DFT results

[r2SCAN meta-GGA] chalcopyrite AgGaSe2: net spin moment = 0.0 μB/atom
[r2SCAN meta-GGA] AuAlSiTe4 (C2): net spin moment = 0.0 μB/atom
[r2SCAN meta-GGA] YFe4Ge2 (Pnnm): net spin moment = 1.4 μB/atom
[r2SCAN+U] KBaTiOsO6 (P4/nmm): net spin moment = 0.0 μB/atom
[DFT (PBE)] Sc7Sn2B10 (P-6m2): net spin moment = 0.0 μB/atom
[HSEsol] defect chalcopyrite HgAl2S4: net spin moment = 0.0 μB/atom
[r2SCAN meta-GGA] MgSiAs2 (C222): net spin moment = 0.0 μB/atom
[r2SCAN meta-GGA] Nb2IrZn3 (P63/mmc): net spin moment = 0.0 μB/atom
[vdW-DF3-opt2] HoAuPb (F-43m) (remark: 4f moments left out): net spin moment = 0.0 μB/atom
[DFT (PBE)] BaMgAg (Pnma): net spin moment = 0.0 μB/atom
[r2SCAN meta-GGA] CaMnO3 (I4/mcm): net spin moment = 0.0 μB/atom
[r2SCAN meta-GGA] LaPt2Al2 (P4/nmm): net spin moment = 0.0 μB/atom